Calculated properties

beta-Si3N4, uniaxial strain ∥ [1-100]: -1% by r2SCAN -> lowest optical phonon frequency at Γ (imaginary shown as negative) 181.5 cm⁻¹
B2 La1 in I4/mmm, at the lattice parameters of LaC2 by PBEsol -> lowest optical phonon frequency at Γ (imaginary shown as negative) 168.9 cm⁻¹